Q: What does DFT-r2SCAN give for La5MgS8 (I-4)?
A: The La 5d projected DOS at the Fermi level (states/eV per La atom) is 0.72, the La 4f projected DOS at the Fermi level (states/eV per La atom) is 0.20 and the S 3p projected DOS at the Fermi level (states/eV per S atom) is 0.053.

Task: estimate the DFT-r2SCAN result for Ca12MgCu6 (Im-3).
Answer: Ca 3d projected DOS at the Fermi level (states/eV per Ca atom) 0.57 and Cu 3d projected DOS at the Fermi level (states/eV per Cu atom) 0.042